DFT results

Formula	Symmetry	Method	Result	observed
CuNiFe2	P4/mmm, no. 123	r²SCAN	largest atomic moment 2.94 μB; magnetisation 1.66 T; size of the spin polarisation at Fermi level 58 %; lead of parallel spins over the best other order 105 meV per magnetic atom	-
SnHg2Sc	Cmcm, no. 63	r2SCAN+rVV10	bulk modulus 77 GPa	-
CuScO	R3	r²SCAN	formation energy -2.1 eV/atom	-
Ge3N4 (germanium nitride)	Imma, no. 74	r²SCAN	bulk modulus 241 GPa	Ge3N4 (γ, spinel, Fd-3m): bulk modulus = 295 GPa (equation of state)